| Compound | Case | Method | Remark | Bader charge on O in the ground state [e] | Bader charge on core-ionised O, counting the hole's positive charge [e] |
|---|---|---|---|---|---|
| bare, unpassivated (0001) surface of the α polymorph of Al2O3 | surface O atom (bonded to H and 3 Al; donating an H bond to O; 0.1 Å below the adsorbate-free surface's top heavy atom) beside reacted acetylacetone (enol) (split into C5H7O2 (on Al) and H (on O)), coverage 0.73 per nm² | r2SCAN on r2SCAN+rVV10 geometries | other products may be lower | -1.54 | -0.95 |